Simulation summary

formula; system; method; remark; result
amorphous In-Ga-Zn oxide (In:Ga:Zn = 2:3:1); "In atom (neighbours O at 2.09, 2.16 and 2.17 Å; nearest metal Zn at 3.15 Å; 2.15 Å from the defect) with the most spin in its sphere at an O vacancy with one H 3.0 Å away (charge 0; as H on metal; the missing O was bonded to 2 Ga and 1 Zn; the metals nearest to the vacant site are Zn at 2.1 Å, In at 2.1 Å, In at 2.5 Å, Ga at 3.2 Å and Ga at 3.6 Å)"; HSE06 on r²SCAN geometries; "a learned potential made the glass; this form is never the stable one in HSE06"; "net s spin on the atom (in its PAW sphere) 0.214 electrons; net p spin on the atom (in its PAW sphere) 0.083 electrons; net d spin on the atom (in its PAW sphere) -0.001 electrons"
amorphous indium-gallium oxide (1:5 In:Ga); "H atom (neighbours Ga at 1.61 Å (which has 4 O); nearest O at 2.71 and 2.81 Å) at an O vacancy holding one H (charge 0; as H on metal; the missing O was bonded to 1 In and 2 Ga; nearest metals Ga at 1.9 Å, In at 2.2 Å, Ga at 2.3 Å, Ga at 3.1 Å and Ga at 3.5 Å)"; DFT-r2SCAN; "a learned potential made the glass; this form is never the stable one in HSE06"; net s spin on the atom (in its PAW sphere) 0.001 electrons
non-crystalline In–Ga–Zn oxide with [In]:[Ga]:[Zn] = 3:1:1; "O atom (neighbours Ga at 1.84 Å (which has 4 O), Ga at 1.85 Å (3 O), Zn at 1.94 Å (4 O); 5.02 Å from the defect) at an O vacancy holding one H (charge 0; as H on metal; the missing O was bonded to 2 In and 2 Zn; nearest metals Zn at 1.8 Å, In at 2.1 Å, Zn at 2.5 Å, In at 2.5 Å and Zn at 3.7 Å)"; DFT-r2SCAN; "a learned potential made the glass; it may ionize in a larger cell; this form is never the stable one in HSE06"; "net s spin on the atom (in its PAW sphere) 0.010 electrons; net p spin on the atom (in its PAW sphere) 0.039 electrons"
non-crystalline In–Ga–Zn oxide with [In]:[Ga]:[Zn] = 2:1:1; "In atom (neighbours O at 2.09, 2.11, 2.16 and 2.28 Å; nearest metal Ga at 2.81 Å; 3.17 Å from the defect) with the most spin in its sphere at an O vacancy (charge +1; the missing O was bonded to 2 In, 1 Ga and 1 Zn; nearest metals Ga at 2.2 Å, Zn at 2.2 Å, In at 2.4 Å, In at 2.7 Å and In at 3.2 Å)"; DFT-r2SCAN; "a learned potential made the glass; this form is never the stable one in HSE06"; "net s spin on the atom (in its PAW sphere) 0.121 electrons; net p spin on the atom (in its PAW sphere) 0.071 electrons; net d spin on the atom (in its PAW sphere) 0.003 electrons"
amorphous In-Ga-Zn oxide (In:Ga:Zn = 1:1:2); "H atom (neighbours Ga at 1.55 Å (which has 3 O), Zn at 2.01 Å (4 O); nearest O at 2.41 and 2.74 Å) at an O vacancy holding one H (charge 0; as H on metal; the missing O was bonded to 2 Ga and 1 Zn; nearest metals Ga at 1.5 Å, Zn at 2.0 Å, In at 3.0 Å, Zn at 3.2 Å and Zn at 3.3 Å)"; LAK on r²SCAN geometries; "a learned potential made the glass; this form is never the stable one in HSE06"; net s spin on the atom (in its PAW sphere) 0.004 electrons
amorphous gallium-zinc oxide (5:1 Ga:Zn); "O atom (neighbours Ga at 1.86 Å (which has 4 O), Ga at 1.99 Å (3 O), Ga at 2.15 Å (5 O), Ga at 2.20 Å (5 O); 3.99 Å from the defect) at an O vacancy holding one H (charge 0; as H on metal; the missing O was bonded to 2 Ga and 1 Zn; nearest metals Ga at 1.6 Å, Zn at 2.1 Å, Ga at 2.8 Å, Ga at 3.1 Å and Ga at 3.2 Å)"; HSE06 on r²SCAN geometries; "a learned potential made the glass; this form is never the stable one in HSE06"; "net s spin on the atom (in its PAW sphere) 0.010 electrons; net p spin on the atom (in its PAW sphere) 0.047 electrons"
amorphous gallium-zinc oxide (1:5 Ga:Zn); "Zn atom (neighbours O at 1.93, 1.93 and 2.00 Å; nearest metal Ga at 2.83 Å; 2.03 Å from the defect) at an O vacancy (charge +1; the missing O was bonded to 1 Ga and 3 Zn; nearest metals Ga at 1.7 Å, Zn at 2.0 Å, Zn at 2.6 Å, Zn at 2.8 Å and Ga at 3.2 Å)"; DFT-r2SCAN; "a learned potential made the glass; this form is never the stable one in HSE06"; "net s spin on the atom (in its PAW sphere) 0.023 electrons; net p spin on the atom (in its PAW sphere) 0.037 electrons; net d spin on the atom (in its PAW sphere) 0.016 electrons"
non-crystalline Ga2O3; "Ga atom (neighbours O at 1.85, 1.89, 1.90, 1.91 and 2.12 Å; nearest metal Ga at 2.85 Å; 4.37 Å from the defect) at an O vacancy holding one H (charge 0; as H on metal; the missing O was bonded to 3 Ga; nearest metals Ga at 1.5 Å, Ga at 1.7 Å, Ga at 2.7 Å, Ga at 2.8 Å and Ga at 3.4 Å)"; HSE06 on r²SCAN geometries; "a learned potential made the glass; this form is never the stable one in HSE06"; "net s spin on the atom (in its PAW sphere) 0.003 electrons; net p spin on the atom (in its PAW sphere) 0.003 electrons; net d spin on the atom (in its PAW sphere) 0.001 electrons"
non-crystalline In–Ga–Zn oxide with [In]:[Ga]:[Zn] = 1:4:1; "H atom (neighbours Ga at 1.66 Å (which has 3 O), Ga at 1.84 Å (4 O); nearest O at 2.69 and 2.72 Å) at an O vacancy holding one H (charge 0; as H on metal; the missing O was bonded to 1 In and 2 Ga; nearest metals Ga at 1.7 Å, Ga at 2.1 Å, In at 3.0 Å, Ga at 3.2 Å and Ga at 3.3 Å)"; LAK on r²SCAN geometries; "a learned potential made the glass; it may ionize in a larger cell; this form is never the stable one in HSE06"; net s spin on the atom (in its PAW sphere) 0.002 electrons
low-density non-crystalline InGaZnO4 (mass density 5.24 g/cm³); "O atom (neighbours Ga at 1.80 Å (which has 2 O), Ga at 1.86 Å (4 O), Zn at 2.04 Å (4 O); 3.03 Å from the defect) at an O vacancy holding one H (charge 0; as H on metal; the missing O was bonded to 2 Ga and 1 Zn; nearest metals Ga at 2.1 Å, Ga at 2.5 Å, Zn at 2.7 Å, Ga at 3.4 Å and In at 3.4 Å)"; DFT-r2SCAN; "a learned potential made the glass; this form is never the stable one in HSE06"; "net s spin on the atom (in its PAW sphere) 0.006 electrons; net p spin on the atom (in its PAW sphere) 0.079 electrons"
non-crystalline In–Ga–Zn oxide with [In]:[Ga]:[Zn] = 1:2:1; "O atom (neighbours Ga at 1.85 Å (which has 4 O), Ga at 2.03 Å (5 O), In at 2.21 Å (4 O); 3.55 Å from the defect) at an O vacancy with one H 3.4 Å away (charge 0; as H on metal; the missing O was bonded to 1 In, 2 Ga and 1 Zn; the metals nearest to the vacant site are In at 1.8 Å, Zn at 2.0 Å, Ga at 2.5 Å, Ga at 3.2 Å and Ga at 3.3 Å)"; LAK on r²SCAN geometries; "a learned potential made the glass; this form is never the stable one in HSE06"; "net s spin on the atom (in its PAW sphere) 0.004 electrons; net p spin on the atom (in its PAW sphere) 0.057 electrons"
non-crystalline In–Ga–Zn oxide with [In]:[Ga]:[Zn] = 5:1:6; "H atom (neighbours Zn at 1.65 Å (which has 3 O), In at 1.88 Å (5 O); nearest O at 2.44 and 2.66 Å) at an O vacancy with one H 2.7 Å away (charge 0; as H on metal; the missing O was bonded to 1 In and 3 Zn; the metals nearest to the vacant site are Zn at 1.9 Å, Zn at 2.0 Å, In at 2.2 Å, Zn at 2.2 Å and Zn at 3.1 Å)"; LAK on r²SCAN geometries; "a learned potential made the glass; it may ionize in a larger cell; this form is never the stable one in HSE06"; net s spin on the atom (in its PAW sphere) 0.006 electrons
amorphous indium-zinc oxide (2:1 In:Zn); "O atom (neighbours Zn at 1.92 Å (which has 4 O), In at 2.03 Å (3 O), In at 2.18 Å (5 O); 3.89 Å from the defect) at an O vacancy holding one H (charge 0; as H on metal; the missing O was bonded to 3 In; nearest metals In at 1.8 Å, In at 2.3 Å, In at 2.3 Å, Zn at 3.1 Å and In at 3.5 Å)"; DFT-r2SCAN; "a learned potential made the glass; it may ionize in a larger cell; this form is never the stable one in HSE06"; "net s spin on the atom (in its PAW sphere) 0.003 electrons; net p spin on the atom (in its PAW sphere) 0.050 electrons"
non-crystalline In–Ga–Zn oxide with [In]:[Ga]:[Zn] = 4:2:3; "O atom (neighbours Ga at 1.88 Å (which has 4 O), Ga at 1.97 Å (2 O), In at 2.12 Å (5 O), Zn at 2.31 Å (4 O); 2.64 Å from the defect) at an O vacancy holding one H (charge 0; as H on metal; the missing O was bonded to 1 In, 1 Ga and 1 Zn; nearest metals Ga at 2.1 Å, Zn at 2.2 Å, In at 2.5 Å, Zn at 3.0 Å and Zn at 3.5 Å)"; DFT-r2SCAN; "a learned potential made the glass; it may ionize in a larger cell; this form is never the stable one in HSE06"; "net s spin on the atom (in its PAW sphere) 0.004 electrons; net p spin on the atom (in its PAW sphere) 0.045 electrons"
amorphous In-Zn oxide (In:Zn = 5:1); "H atom (neighbours In at 1.82 Å (which has 6 O), In at 2.24 Å (4 O), In at 2.26 Å (5 O); nearest O at 2.27 and 2.41 Å) at an O vacancy with one H 2.3 Å away (charge 0; as H on metal; the missing O was bonded to 3 In; the metals nearest to the vacant site are In at 1.9 Å, In at 2.1 Å, In at 2.2 Å, In at 2.9 Å and In at 3.3 Å)"; HSE06 on r²SCAN geometries; "a learned potential made the glass; it may ionize in a larger cell; this form is never the stable one in HSE06"; net s spin on the atom (in its PAW sphere) 0.019 electrons
amorphous indium-gallium oxide (2:1 In:Ga); "Ga atom (neighbours O at 1.82, 1.87, 1.94 and 1.99 Å; nearest metal Ga at 2.91 Å; 2.08 Å from the defect) at an O vacancy with one H 2.7 Å away (charge 0; as H on metal; the missing O was bonded to 2 In and 2 Ga; the metals nearest to the vacant site are In at 1.9 Å, Ga at 2.1 Å, In at 2.2 Å, Ga at 2.5 Å and Ga at 3.6 Å)"; DFT-r2SCAN; "a learned potential made the glass; this form is never the stable one in HSE06"; "net s spin on the atom (in its PAW sphere) 0.031 electrons; net p spin on the atom (in its PAW sphere) 0.044 electrons; net d spin on the atom (in its PAW sphere) 0.011 electrons"